DFT results

CrCoP2 (Pmc21) / DFT (r2SCAN) / Co quadrupolar coupling magnitude: 26.3 MHz / highest ν_NQR(Co): 5.62 MHz
MgGe3Br8 (R-3m, no. 166) / r2SCAN+rVV10 / Ge quadrupolar coupling magnitude: 3.56 MHz / highest ν_NQR(Ge): 0.592 MHz
Ca4MnO5 (I4/m, no. 87) / r2SCAN+U / Mn quadrupolar coupling magnitude: 18.0 MHz / highest ν_NQR(Mn): 5.40 MHz
HfIrAl (Cmcm, no. 63) / DFT (r2SCAN) / Al quadrupolar coupling magnitude: 11.8 MHz / highest ν_NQR(Al): 3.42 MHz
C6H6ClN (chloroaniline) (P21/c, no. 14) / r2SCAN+rVV10 / Cl quadrupolar coupling magnitude: 68.2 MHz / highest ν_NQR(Cl): 34.1 MHz
ZrTaB3 (Cmcm, no. 63) / DFT (r2SCAN) / Ta quadrupolar coupling magnitude: 1015 MHz / highest ν_NQR(Ta): 214 MHz
In2Ta3S6 (R32, no. 155) / DFT (r2SCAN) / S quadrupolar coupling magnitude: 3.83 MHz / highest ν_NQR(S): 2.02 MHz
Ca2Ni3AlGe4 (P-4m2) / DFT (r2SCAN) / Al quadrupolar coupling magnitude: 2.52 MHz / highest ν_NQR(Al): 0.755 MHz